triclinic Pd4Se4Te3S (P1, No. 1)
functional: PET-OMAD-S (machine-learned potential)
remark: doubtful: the cell and its end members may not have kept one structure
mixing enthalpy with respect to Pca21 PdSeS and Pca21 PdSeTe: 25.45 meV atom⁻¹